orthorhombic RuCuAl₂ (Cmmm)
functional: DFT (LDA)
V/N: 12.7 Å³ per atom

tetragonal ScPt₆In (P4/mmm)
functional: hybrid DFT (HSE06)
V/N: 15.9 Å³ per atom

tetragonal NaLaHfO₄ (P4/nmm)
functional: DFT (r2SCAN)
V/N: 14.9 Å³ per atom

CsIF (I4/mmm)
functional: DFT (LDA)
V/N: 30.5 Å³ per atom

TiAuAl (F-43m)
functional: DFT (LDA)
V/N: 17.9 Å³ per atom

LaZnSi (P-6m2), +3% biaxial strain in the (0001) plane
functional: DFT (PBEsol)
V/N: 22.6 Å³ per atom

monoclinic Ga₂Ge (C2/m)
functional: hybrid DFT (HSE06)
remark: doubtful: the cells may differ in a second way, such as a distortion that only some of them made, so their differences needn't come from the stated change
V/N: 18.7 Å³ per atom

Sr8PtAu (C2/m)
functional: hybrid DFT (HSE06)
V/N: 48.3 Å³ per atom

tetragonal NbNiSi (P4/nmm)
functional: DFT (LDA)
V/N: 13.1 Å³ per atom

chalcopyrite BeSnAs₂ (I4̄2d)
functional: DFT (PBEsol)
V/N: 22.0 Å³ per atom

trigonal NaInSnF₆ (P312)
functional: r2SCAN+SOC
V/N: 18.0 Å³ per atom

SnGe5Si2 (I-4)
functional: DFT (PBEsol)
V/N: 23.3 Å³ per atom

orthorhombic Cs₂HfSe₃ (Cmcm)
functional: AM05
V/N: 37.1 Å³ per atom

CuSnAsTe (R3m)
functional: DFT (LDA)
V/N: 26.4 Å³ per atom

monoclinic Mg₂Cd₂HgSeTe₄ (Cm)
functional: hybrid DFT (HSE06)
V/N: 33.3 Å³ per atom

orthorhombic Rh₂Sn₃Ge (Fmm2)
functional: BEEF-vdW
V/N: 19.6 Å³ per atom